Relaxed structures from a DFT study of a Si dangling bond (backed by three O) near the interface of SiO2 on Si(110)

They can include metastable forms and reference structures, such as a clean host or a free molecule. Learned potentials proposed many of the starting structures, and made any amorphous part.

A reaction's end (H8O74Si152), relaxed in HSE06:
234
Lattice="10.8886 0 0 0 11.5491 0 -0.1241 0.8352 31.0585" pbc="T T T"
Si 1.536 4.099 0.547
Si 1.516 0.313 0.645
Si 7.941 2.165 0.677
Si 2.884 6.046 0.709
Si 7.97 6.091 0.663
Si 1.464 7.899 0.703
Si 2.743 9.87 0.743
Si 2.916 2.202 0.791
Si 8.076 9.926 0.829
Si 6.639 0.214 0.854
Si 6.688 4.139 0.881
Si 6.692 8.037 0.886
Si 0.04 4.118 2.445
Si 0.023 0.296 2.515
Si 9.52 2.201 2.467
Si 9.531 6.042 2.467
Si 0.003 7.96 2.566
Si 9.551 9.909 2.639
Si 4.086 6.038 2.724
Si 4.007 9.885 2.726
Si 5.358 0.25 2.784
Si 4.066 2.208 2.807
Si 5.413 4.12 2.809
Si 5.389 7.994 2.801
Si 1.304 0.281 4.522
Si 8.196 2.195 4.471
Si 1.297 4.126 4.482
Si 8.199 6.041 4.469
Si 1.306 7.963 4.542
Si 6.83 0.27 4.591
Si 2.644 2.206 4.629
Si 6.85 4.12 4.617
Si 2.66 6.043 4.571
Si 6.841 7.969 4.615
Si 2.643 9.896 4.601
Si 8.19 9.899 4.571
Si 9.509 2.193 6.431
Si 10.857 4.124 6.43
Si 9.506 6.048 6.434
Si -0.026 0.272 6.463
Si 5.431 0.274 6.485
Si 4.066 2.201 6.499
Si 5.439 4.121 6.498
Si 4.066 6.041 6.468
Si -0.026 7.966 6.478
Si 5.432 7.967 6.5
Si 4.065 9.895 6.482
Si 9.516 9.895 6.5
Si 1.353 0.269 8.379
Si 6.78 0.27 8.405
Si 2.707 2.198 8.408
Si 8.139 2.195 8.355
Si 1.345 4.121 8.354
Si 6.783 4.12 8.414
Si 2.711 6.043 8.389
Si 8.137 6.048 8.358
Si 1.353 7.967 8.39
Si 6.776 7.969 8.425
Si 2.713 9.893 8.409
Si 8.136 9.893 8.403
Si 4.06 2.194 10.326
Si 9.509 2.192 10.27
Si -0.025 4.123 10.271
Si 5.42 4.12 10.328
Si 4.064 6.045 10.315
Si 9.507 6.049 10.271
Si -0.013 7.968 10.311
Si 4.063 9.891 10.341
Si 9.514 9.889 10.308
Si -0.02 11.815 10.295
Si 5.419 11.817 10.322
Si 5.423 7.97 10.35
Si 2.678 2.192 12.225
Si 8.143 2.189 12.187
Si 1.332 4.127 12.196
Si 6.792 4.121 12.232
Si 2.698 6.047 12.225
Si 8.148 6.049 12.194
Si 1.338 7.971 12.248
Si 8.16 9.889 12.229
Si 1.332 11.807 12.225
Si 6.793 11.804 12.225
Si 6.789 7.977 12.272
Si 2.7 9.893 12.264
Si 4.072 2.175 14.11
Si 9.524 2.184 14.082
Si -0.027 4.117 14.113
Si 5.41 4.107 14.138
Si 4.083 6.062 14.128
Si 9.502 6.055 14.107
Si -0.023 11.806 14.149
Si 5.418 11.813 14.132
Si -0.018 7.969 14.18
Si 5.417 7.987 14.201
Si 4.039 9.895 14.212
Si 9.498 9.881 14.164
Si 1.465 4.099 15.934
Si 2.775 2.157 16.047
Si 8.206 2.188 16.003
Si 6.79 4.084 16.032
Si 8.066 6.048 15.963
Si 2.718 6.059 16.025
Si 8.068 9.892 16.039
Si 6.779 11.843 16.04
Si 1.302 7.96 16.143
Si 1.33 11.842 16.079
Si 6.694 7.978 16.188
Si 2.67 9.891 16.161
Si 0.169 4.184 17.823
Si 9.499 5.929 17.774
Si 9.634 2.321 17.892
Si 9.414 9.959 17.934
Si 4.125 2.174 17.987
Si 5.467 4.095 17.986
Si 4.033 5.96 17.965
Si 10.673 7.954 17.982
Si -0.052 11.814 17.998
Si 5.455 11.787 17.984
Si 5.266 7.929 18.16
Si 3.979 9.972 18.154
O 8.6 2.752 19.102
O 8.586 5.502 19.084
H 3.222 2.188 19.174
O 0.981 4.323 19.263
O 3.115 5.866 19.322
O 8.553 10.113 19.335
O 6.433 11.703 19.304
O 6.38 4.113 19.365
O 0.843 11.594 19.361
O 3.112 10.293 19.534
O 6.066 7.673 19.594
Si 7.965 4.128 19.676
Si 1.894 5.287 20.195
Si 7.443 10.86 20.235
Si 0.283 7.896 20.263
Si 1.738 10.654 20.327
O 1.045 9.252 20.728
O 1.053 6.548 20.752
H 9.853 7.907 20.919
Si 6.107 8.201 21.116
O 6.677 9.71 21.071
O 8.32 4.122 21.225
O 8.09 11.912 21.275
O 2.438 4.441 21.446
O 1.866 11.455 21.715
O 4.633 8.255 21.794
O 6.976 7.226 22.09
O 4.897 3.923 22.317
O 3.054 2.045 22.412
Si 3.309 3.639 22.518
Si 8.693 4.619 22.692
Si 7.692 0.831 22.775
O 6.603 2.012 22.772
O 9.168 6.17 22.771
Si 1.98 0.959 22.932
Si 6.049 3.41 23.345
O 9.904 3.748 23.273
Si 8.094 7.272 23.281
O 0.634 1.739 23.362
Si 4.46 8.358 23.402
O 7.307 4.414 23.517
O 8.441 8.855 23.454
O 7.051 11.125 23.51
O 9.005 1.28 23.573
O 3.244 9.334 23.767
Si 10.159 2.317 23.968
O 2.915 4.044 24.043
O 4.109 6.889 23.999
O 5.847 8.908 24.042
H 0.304 9.511 24.07
Si 7.249 9.707 24.197
O 2.412 11.713 24.264
H 4.708 11.97 24.286
O 5.334 3.308 24.8
O 7.832 6.836 24.838
Si 2.339 10.191 24.801
H 5.045 0.73 24.868
O 0.81 9.671 24.865
Si 3.885 3.803 25.327
Si 3.601 6.698 25.529
O 10.099 2.542 25.583
O 2.002 6.931 25.625
O 7.618 9.926 25.748
O 10.277 7.127 25.949
O 4.003 5.233 26.078
Si 8.797 6.479 26.092
O 9.024 4.877 26.152
O 6.724 0.821 26.312
O 3.254 2.687 26.295
O 2.9 10.046 26.312
O 4.355 7.837 26.378
H 7.248 1.519 26.729
Si 0.813 7.048 26.705
Si 9.477 3.458 26.761
Si 6.819 10.855 26.818
O 5.358 10.238 26.974
Si 4.098 9.273 27.076
O 8.11 7.049 27.437
O 8.154 2.801 27.471
O 1.392 1.302 27.614
Si 2.666 2.284 27.731
O 0.901 5.772 27.677
O 1.058 8.295 27.689
O 10.496 3.608 28.003
O 7.528 10.779 28.264
O 9.892 11.987 28.388
O 2.193 3.634 28.495
O 9.742 9.386 28.549
O 3.776 1.511 28.621
Si 0.824 4.482 28.608
O 3.883 8.898 28.64
O 7.42 4.968 28.749
Si 7.479 3.381 28.843
Si 7.422 6.568 28.807
Si 0.57 12.101 28.781
O 5.961 2.866 28.911
O 5.907 7.127 28.895
Si 0.421 9.159 28.871
O 1.156 10.601 28.945
Si 8.974 10.755 28.924
Si 4.819 2.069 29.715
Si 4.765 7.992 29.653
O 8.334 2.933 30.148
O 8.293 7.005 30.113
O 0.693 1.306 30.209
O 0.593 4.872 30.161
O 0.548 8.488 30.331
O 3.763 7.003 30.455
O 8.868 10.854 30.526
O 5.538 0.904 30.57
O 4.006 3.032 30.726
O 5.523 8.985 30.674
H 3.563 10.708 30.663
H 5.605 5.021 30.809
